Calculated properties

Q: What does ωB97X-D3(BJ) give for gaseous MnCp(CO)2(PF3) (name: dicarbonyl(cyclopentadienyl)(trifluorophosphine)manganese)?
A: The Hirshfeld charge on the Mn atom is -0.05 e, the Hirshfeld charge on the cyclopentadienyl ligand is 0.12 e, the Hirshfeld charge on each carbonyl ligand is -0.05 e and the Hirshfeld charge on the trifluorophosphine ligand is 0.02 e.